formula  symmetry  system  method  result
tetragonal Al7GaP8  #111  neutral aluminum vacancy defect (site 3 of 4), 64-atom host supercell  HSE06  theoretical max. energy gap near EF 1.083 eV; theoretical electronic gap between occupied and empty levels 0.958 eV; net spin magnetization integrated over the cell 3 Bohr magnetons; maximum atom-resolved spin moment 0.369 Bohr magnetons
monoclinic Al2GaTi3  #12  (100) surface plane, 8.4-Å-thick slab  r²SCAN  work function 4.00 eV
orthorhombic MgY2  #63  (001) surface plane, 10.8-Å-thick slab  PBEsol  γ_surf 1.04 J/m²
CaNbIr2Al  I-4m2  -  OFR2  N(E) within ~0.4 eV of EF 0.717 states/eV per atom
triclinic AsF10Ge2Sb  #1  -  LC-ωPBE  theoretical E_gap 10.85 eV
monoclinic Ga2In3Mg4  #12  -  r²SCAN  N(E) within ~0.4 eV of EF 0.354 states/eV per atom
rhombohedral CaIn4La2Sr  #166  gallium-on-indium substitution (14-fold site), substituted fraction x = 1/16  r²SCAN  ΔE_sub 0.17 eV
Ag6ZnSn2  Immm  neutral Zn-on-Ag antisite (11-fold site), 27-atom cell, from the pure elements  PBEsol  formation energy 0.01 eV
orthorhombic CoHfSi  #62  (010) surface plane, 3.8-Å-thick slab  r²SCAN  average distance from each atom to its closest neighbor 2.323 Å; film thickness t from the outermost nuclear positions 2.370 Å; min. internuclear distance 2.248 Å
hexagonal Ge3Hf3Ti2  #193  gallium-on-germanium substitution, substituted fraction x = 1/12  SevenNet-l3i5 (machine-learned potential)  ΔE_sub 0.59 eV
Ti2Co  -  (001) film, about 10 Å thick ({100} on the underlying cubic axes)  WC  magnetization M 0.00 Bohr magnetons per atom
tetragonal ScTe2Y2  #127  titanium-on-yttrium substitution, substituted fraction x = 1/12  HSE06  ΔE_sub 1.72 eV